Simulation summary

Within rev-vdW-DF2, the band of the Si-O stretch of OH bonded to Si (mixed with the bend of OH bonded to Si; motion of the slab's own bonds; 8 modes per cell) at the reacting site before the step O-H* + MoCl5 → O-MoCl4* + HCl on α-cristobalite SiO2(101) with a single-silanol density of 4.9 nm⁻² (cell covering 1.6 square nanometres) (remark: not checked against measurements) is found to have an IR intensity per cell with the field normal to the surface of 530 km/mol.